Computed values

Calculations on orthorhombic Ca3Cu2Sn3 (Cmcm) with r2SCAN yield a colour CIELAB (L*) of 78, a colour CIELAB (a*) of -2, a colour CIELAB (b*) of 2 and a colour CIELAB (C*) of 3. Calculations on cubic ordered W0.25Mo0.75 (Pm-3n) with r2SCAN yield a colour CIELAB (L*) of 85, a colour CIELAB (a*) of 1, a colour CIELAB (b*) of 4 and a colour CIELAB (C*) of 4. Calculations on PtCuAl2 (Fm-3m) with r2SCAN yield a colour CIELAB (L*) of 78, a colour CIELAB (a*) of -2, a colour CIELAB (b*) of 1 and a colour CIELAB (C*) of 2. With r2SCAN, we obtain for YAg2Sb2 (Cmcm) a colour CIELAB (L*) of 74, a colour CIELAB (a*) of 0.00, a colour CIELAB (b*) of -1 and a colour CIELAB (C*) of 1. Calculations on hexagonal CaPd6As4 (P-6m2) with r2SCAN yield a colour CIELAB (L*) of 74, a colour CIELAB (a*) of 4, a colour CIELAB (b*) of 9 and a colour CIELAB (C*) of 10. With r2SCAN, we obtain for orthorhombic Ca2Au3P (Pmm2) a colour CIELAB (L*) of 67, a colour CIELAB (a*) of 2, a colour CIELAB (b*) of -5 and a colour CIELAB (C*) of 6. Calculations on monoclinic Sc5HfSb6 (C2/m) with r2SCAN+rVV10 yield a colour CIELAB (L*) of 72, a colour CIELAB (a*) of 0.00, a colour CIELAB (b*) of 0.00 and a colour CIELAB (C*) of 0.00. Calculations on Au5In (Cmmm) with r2SCAN yield a colour CIELAB (L*) of 86, a colour CIELAB (a*) of 2, a colour CIELAB (b*) of 11 and a colour CIELAB (C*) of 11. With r2SCAN, we obtain for orthorhombic Ti2VB4 (Immm) a colour CIELAB (L*) of 76, a colour CIELAB (a*) of 1, a colour CIELAB (b*) of 5 and a colour CIELAB (C*) of 5. Calculations on rhombohedral Mg3Ag4Al (R-3m) with r2SCAN yield a colour CIELAB (L*) of 84, a colour CIELAB (a*) of -2, a colour CIELAB (b*) of -10 and a colour CIELAB (C*) of 10. With r2SCAN, we obtain for tetragonal Cu2GeSe4 (I-42m) a colour CIELAB (L*) of 48, a colour CIELAB (a*) of -11, a colour CIELAB (b*) of -1 and a colour CIELAB (C*) of 11. With r2SCAN, we obtain for orthorhombic Mg4NiSb (Immm) a colour CIELAB (L*) of 82, a colour CIELAB (a*) of 1, a colour CIELAB (b*) of 1 and a colour CIELAB (C*) of 1. With r2SCAN, we obtain for monoclinic Sr3Zn2Ge4 (C2/m) a colour CIELAB (L*) of 72, a colour CIELAB (a*) of -3, a colour CIELAB (b*) of -1 and a colour CIELAB (C*) of 3. Calculations on Sc2MgPt4Ga (P4/mmm) with r2SCAN yield a colour CIELAB (L*) of 81, a colour CIELAB (a*) of 0.00, a colour CIELAB (b*) of 20 and a colour CIELAB (C*) of 20. With r2SCAN, we obtain for monoclinic Sr4Ge5Si2 (P2/m) a colour CIELAB (L*) of 73, a colour CIELAB (a*) of -1, a colour CIELAB (b*) of -3 and a colour CIELAB (C*) of 3. With r2SCAN, we obtain for orthorhombic NdNiGe3 (Cmmm) a colour CIELAB (L*) of 78, a colour CIELAB (a*) of 0.00, a colour CIELAB (b*) of 4 and a colour CIELAB (C*) of 4. Calculations on tetragonal Sr2Au3SnGe4 (P-4m2) with r2SCAN yield a colour CIELAB (L*) of 79, a colour CIELAB (a*) of -3, a colour CIELAB (b*) of 5 and a colour CIELAB (C*) of 6. Calculations on orthorhombic CaLaAuSi3 (Fmmm) with r2SCAN yield a colour CIELAB (L*) of 73, a colour CIELAB (a*) of -4, a colour CIELAB (b*) of 0.00 and a colour CIELAB (C*) of 4. With r2SCAN, we obtain for Ti4Ru5Ge (P4/mmm) a colour CIELAB (L*) of 81, a colour CIELAB (a*) of 1, a colour CIELAB (b*) of -3 and a colour CIELAB (C*) of 3. Calculations on tetragonal InSn2Sb (I-42d) with r2SCAN+rVV10 yield a colour CIELAB (L*) of 73, a colour CIELAB (a*) of 0.00, a colour CIELAB (b*) of 0.00 and a colour CIELAB (C*) of 0.00. Calculations on TiFe6Si5 (Immm) with r2SCAN yield a colour CIELAB (L*) of 75, a colour CIELAB (a*) of 0.00, a colour CIELAB (b*) of -2 and a colour CIELAB (C*) of 2. With r2SCAN, we obtain for tetragonal LaMg2Sn2 (I4/mmm) a colour CIELAB (L*) of 76, a colour CIELAB (a*) of 2, a colour CIELAB (b*) of -1 and a colour CIELAB (C*) of 2. Calculations on NbWMo4 (C2/m) with r2SCAN yield a colour CIELAB (L*) of 80, a colour CIELAB (a*) of 2, a colour CIELAB (b*) of -2 and a colour CIELAB (C*) of 3. With r2SCAN, we obtain for orthorhombic CaLa2Ru6P6 (Immm) a colour CIELAB (L*) of 72, a colour CIELAB (a*) of 2, a colour CIELAB (b*) of -3 and a colour CIELAB (C*) of 3. With r2SCAN, we obtain for TiCr4Al (F-43m) a colour CIELAB (L*) of 85, a colour CIELAB (a*) of -5, a colour CIELAB (b*) of 7 and a colour CIELAB (C*) of 8. Calculations on orthorhombic PtAu2In6 (Immm) with r2SCAN yield a colour CIELAB (L*) of 80, a colour CIELAB (a*) of 1, a colour CIELAB (b*) of -13 and a colour CIELAB (C*) of 13. Calculations on tetragonal Ba2PdAg3Sb4 (P-4m2) with r2SCAN+rVV10 yield a colour CIELAB (L*) of 67, a colour CIELAB (a*) of -1, a colour CIELAB (b*) of -7 and a colour CIELAB (C*) of 7. Calculations on tetragonal ordered MnCoPdGa0.5Al0.5 (P-4m2) with r2SCAN yield a colour CIELAB (L*) of 78, a colour CIELAB (a*) of -5, a colour CIELAB (b*) of 10 and a colour CIELAB (C*) of 11. With r2SCAN, we obtain for Ca2Pd5Al2Sn (P4/mbm) a colour CIELAB (L*) of 80, a colour CIELAB (a*) of 2, a colour CIELAB (b*) of 8 and a colour CIELAB (C*) of 8. Calculations on La2ScRh3Ge4 (P-4m2) with r2SCAN yield a colour CIELAB (L*) of 73, a colour CIELAB (a*) of 1, a colour CIELAB (b*) of 4 and a colour CIELAB (C*) of 4. Calculations on tetragonal Mg2Cu (I4/mcm) with r2SCAN yield a colour CIELAB (L*) of 94, a colour CIELAB (a*) of -1, a colour CIELAB (b*) of 4 and a colour CIELAB (C*) of 4. Calculations on rhombohedral SrRh2Zn (R-3m) with r2SCAN yield a colour CIELAB (L*) of 72, a colour CIELAB (a*) of 2, a colour CIELAB (b*) of 2 and a colour CIELAB (C*) of 3.